Formula & System & Method & Remark & Result \\
\hline
AsH₃/m-HfO₂(001) (clean surface) & 0.95 intact molecules per nm² & ωB97M-V//r²SCAN+rVV10 & not checked against measurements; the surface is metastable, as it has a lower form & adsorption energy (negative if bound) -0.82 eV \\
HCOOH(ads) on Ir(111) with an initial acetylacetonate coverage of 1.9 per nm² & 1.61 nm² cell, acac: acetylacetonate & r²SCAN+rVV10//rev-vdW-DF2 & the same calculation in rev-vdW-DF2 missed its lab check on clean surfaces & adsorption energy E_ads (negative = bound) -0.96 eV \\
Hf(NEtMe)4 adsorbed on Si(100)-(2×1), with one F on each dimer atom & 0.42 intact molecules per nm² & RPBE-D3//r²SCAN+rVV10 & not checked against measurements; partly dissociated, with a bond stretched by over 18%; at best metastable, as a reacted form is lower in r2SCAN+rVV10 & adsorption energy (negative if bound) -0.68 eV \\
HCOOH(ads) on Ru(0001) precovered with cyclopentadienyl (Cp) groups at 1.3 per nm² & surface cell area 1.59 nm² & r²SCAN+rVV10//rev-vdW-DF2 & the same calculation in rev-vdW-DF2 missed its lab check on clean surfaces & adsorption energy E_ads (negative = bound) -1.01 eV \\
CH₄ adsorbate on a GaN(101̄0) slab whose top Ga each carry one F and whose top N each carry one H & 1.01 intact molecules per nm² & HSE06-D3//r²SCAN+rVV10 & not checked against measurements & adsorption energy (negative if bound) -0.24 eV \\
adsorbed Cl atom on P-precovered Rh(211), P precoverage 3.7 × 10¹⁴ cm⁻² & surface cell area 1.07 nm² & RPBE//rev-vdW-DF2 & the same calculation in rev-vdW-DF2 missed its lab check on clean surfaces & adsorption energy E_ads (negative = bound) -3.05 eV; change in adsorbate binding energy from the clean surface (positive = weakened, negative = strengthened) 0.35 eV \\
SiH₄ adsorbate on the Si termination of CoSi₂(111) with an existing PF₃ adlayer (1.8 PF₃ nm⁻²) & surface cell area 1.12 nm² & RPBE//rev-vdW-DF2 & the same calculation in rev-vdW-DF2 missed its lab check on clean surfaces & adsorption energy E_ads (negative = bound) 0.12 eV; change in adsorbate binding energy from the clean surface (positive = weakened, negative = strengthened) 0.02 eV \\
Mo(CH2CHCH2)Cp(CO)2 adsorbed on Mo(321) precovered with 1.8 CH2CHCH2 per nm² & surface cell area 1.67 nm² & RPBE//rev-vdW-DF2 & the same calculation in rev-vdW-DF2 missed its lab check on clean surfaces; the layer rearranges into a higher form than its reference, and a lower one may exist; an adsorbate's ring lies on the surface, and has nearly left its metal; the search may have missed a lower arrangement of the layer & adsorption energy E_ads (negative = bound) -1.25 eV \\